An O atom (bonded to 2 In and 2 Zn; 3.12 Å from the defect) at interstitial H (charge -1; as a hydroxyl; nearest metals Zn at 2.5 Å, Ga at 2.7 Å, In at 2.9 Å, Ga at 3.3 Å and Ga at 3.6 Å) in amorphous InGaZnO4 of low density (5.24 g/cm³) was studied in LAK on r2SCAN geometries (remark: such values missed their lab check; a learned potential made the glass; metals trap two of the electrons, and in HSE06 such forms are almost never as stable as charge +1; includes a lasting rearrangement of the glass), where its C_Q (e²qQ/h) of ¹⁷O equals 1.96 MHz.